Calculated properties

rev-vdW-DF2 predicts that Hf(HF)(NH)F2 adsorbed on Hf/N-terminated HfN(100) (remark: some starts fell apart, so it may be short-lived) has a Hf–N bond length in the adsorbate of 1.96 Å and a N–H bond length in the adsorbate of 1.02 Å.